Calculated properties

LiCoAl5 (P4/mmm) | DFT-r2SCAN | phonon-limited resistivity at 300 K: 10.6 μΩ cm
CaGe (Cmcm) | DFT-r2SCAN | calculated band gap: 0.00 eV